Calculated properties

With hybrid DFT (HSE06), we obtain for an O vacancy with 2 added F near the interface of Al$_2$O$_3$ on As-terminated In$_{0.5}$Ga$_{0.5}$As(001) (1.0 Å deep in a-Al$_2$O$_3$ from interface 1 (top As-terminated (001) surface of In$_{0.5}$Ga$_{0.5}$As)) (remark: one site in one model; includes a wider rearrangement of the stack; not checked against measurements) a binding energy (positive if bound) relative to 2 free F atoms (charge 0 before and after) of 10.85 eV, a binding energy (positive if bound) relative to 2 free F atoms (Fermi level at the VBM of In0.5Ga0.5As) of 10.85 eV, a binding energy (positive if bound) relative to 2 free F atoms (Fermi level at mid-gap of In0.5Ga0.5As) of 10.85 eV and a binding energy (positive if bound) relative to 2 free F atoms (Fermi level at the CBM of In0.5Ga0.5As) of 10.85 eV.
With r2SCAN+rVV10, we obtain for an S-vacancy–2F complex near the interface of an amorphous HfO$_2$ overlayer on monolayer MoS$_2$ (located in the single layer of MoS$_2$, 1.5 Å off interface #1) (remark: one site in one model; not checked against measurements) a binding energy (positive if bound) relative to 2 free F atoms (charge 0 before and after) of 9.13 eV, a binding energy (positive if bound) relative to 2 free F atoms (charge -2 before and after) of 9.10 eV, a binding energy (positive if bound) relative to 2 free F atoms (Fermi level at the VBM of monolayer MoS2) of 9.13 eV and a binding energy (positive if bound) relative to 2 free F atoms (Fermi level at mid-gap of monolayer MoS2) of 9.13 eV.
With hybrid DFT (HSE06), we obtain for an O vacancy with added 2 F near the interface of amorphous Al2O3 on β-Ga2O3(-201) (1.1 Å into the β-Ga2O3 from interface 1) (remark: one site in one model; includes a wider rearrangement of the stack; not checked against measurements) a binding energy (positive if bound) relative to 2 free F atoms (charge +2 before and after) of 6.65 eV, a binding energy (positive if bound) relative to 2 free F atoms (Fermi level at the VBM of β-Ga2O3) of 6.65 eV and a binding energy (positive if bound) relative to 2 free F atoms (Fermi level at mid-gap of β-Ga2O3) of 6.65 eV.
Calculations on an O vacancy with added 2 F near the interface of monoclinic HfO2(001) on amorphous SiO2 (5.9 Å into the monoclinic HfO2 from interface 1) with HISS (remark: one site in one model; its depth differs with its charge; not checked against measurements) yield a binding energy (positive if bound) relative to 2 free F atoms (charge +2 before and after) of 6.59 eV, a binding energy (positive if bound) relative to 2 free F atoms (charge +1 before and after) of 9.06 eV, a binding energy (positive if bound) relative to 2 free F atoms (charge 0 before and after) of 11.74 eV, a binding energy (positive if bound) relative to 2 free F atoms (charge -1 before and after) of 11.54 eV, a binding energy (positive if bound) relative to 2 free F atoms (charge -2 before and after) of 11.47 eV and a binding energy (positive if bound) relative to 2 free F atoms (Fermi level at the VBM of monoclinic HfO2) of 6.59 eV.
With DFT (r2SCAN), we obtain for V_O + 2 F near the a-ZrO$_2$/a-SiO$_2$ interface (0.3 Å into the a-ZrO$_2$ from interface 1) (remark: one site in one model; not checked against measurements) a binding energy (positive if bound) relative to 2 free F atoms (charge 0 before and after) of 11.46 eV and a binding energy (positive if bound) relative to 2 free F atoms (Fermi level at the CBM of amorphous ZrO2) of 11.46 eV.